1. diamond cubic Si [Fd-3m], C on Si's site next to Sb on Si's site, charge 0, spin 1/2, about C3v symmetry, nucleus: Si with 4 Si at 2.36 Å, 8.08 Å from the atom with the most spin, mean of 3 alike: HSE06 hybrid DFT net spin on the atom (in its Voronoi cell) 0.014 electrons, net s spin on the atom (in its PAW sphere) 0.002 electrons, net p spin on the atom (in its PAW sphere) 0.003 electrons
2. trigonal Ta$_{2}$C [P$\bar{3}$m1], Al diffusion by exchange with a vacancy, on Ta's site, paired with a vacancy of Ta: RPBE on r2SCAN geometries (remark: not checked against measurements; activation energies built on it missed their lab check) migration barrier (within the (001) plane) 3.33 eV, upper bound on the migration barrier (in all three dimensions) 5.49 eV, top of the highest hop in which the guest moves (above the lowest guest-vacancy pair) 1.65 eV